First-principles data

DFT-PBEsol predicts that MnRu₂Al₃ in P4/mmm (on the lattice of MnFe2Al3) (remark: doubtful) has a magnetocrystalline anisotropy (positive for an easy axis) of -0.006 meV/atom and a magnetocrystalline anisotropy per volume (positive for an easy axis) of -0.084 MJ/m³.

DFT-HSE06 gives Ni7Ag2 in P-62m (on the lattice of Ni7Cu2) a density of states within about 0.2 eV of the Fermi level of 0.417 states/eV per atom, a spin polarisation near the Fermi level of -43.30 % and a largest spin moment on one atom of 0.964 μB.

PET-OMat-S (machine-learned potential) gives WMn2AlB4 in Pmmm a volume of 9.3 Å³ per atom.

DFT-PBEsol predicts that LaPt₂Ga₂ in P4/nmm (remark: doubtful: the cell is unstable against strain in DFT) has an elastic constant C11 of 146.2 GPa, an elastic constant C12 of 97.23 GPa, an elastic constant C13 of 130.8 GPa, an elastic constant C33 of 166.6 GPa and an elastic constant C44 of 46.82 GPa.